two-step (AB) thermal ALD of Ru on single-crystal Ru(0001), A = Ru(PF3)5, B = (CH3)3CNH2 (doses: 10 Pa for 2 s then 100 Pa for 10 s, with 5 s purges) was studied in a mean-field microkinetic model on rev-vdW-DF2 (worse than guessing on published processes) (remark: this model missed its lab check; no growth of Ru, with solid C favoured; that may be false, as this functional puts deposition too far uphill), where its net growth per cycle (GPC) of Ru at 100 °C equals 0.00 atoms/nm², its net growth per cycle (GPC) of Ru at 200 °C equals 0.00 atoms/nm², its net growth per cycle (GPC) of Ru at 300 °C equals 0.00 atoms/nm² and its net growth per cycle (GPC) of Ru at 400 °C equals 0.00 atoms/nm².